{"compound": "solid Cr(C15H22)(CO)3 (C15H22 has SMILES Cc1ccc2c(c1)C(C)(C)CCCC2C)", "system": "molecular crystal, space group P212121, 4 formula units per primitive cell", "method": "rev-vdW-DF2", "mean Cr-C bond length [Å]": 2.094, "shortest intermolecular O-H contact [Å]": 2.34, "shortest intermolecular C-H contact [Å]": 2.67, "shortest intermolecular H-H contact [Å]": 2.22}